First-principles data

According to r²SCAN, Cu3GeSe4 (space group I-42m) has a free-carrier plasma energy without interband screening of 3.01 eV, a first (lowest) plasmon energy of 17.04 eV, a solar absorptance α$_s$ (opaque) of 68 %, a visible light transmission (VLT) through a 10 nm film of 63 %, a hyperbolic window width of 0.00 eV and an average imaginary part of the interband relative permittivity (800–2500 nm) of 6.6.